Computed values

With HISS, we obtain for an O dangling bond (backed by one Si) near the interface of amorphous SiO2 on monolayer MoS2 (0.7 Å into the amorphous SiO2 from interface 2) (remark: one site in one model; includes a wider rearrangement of the stack; the defect moves or rebonds away from this site; the same calculation in HSE06 missed its lab check) a (+1/-1) charge transition level above the VBM of monolayer MoS₂ of 0.89 eV.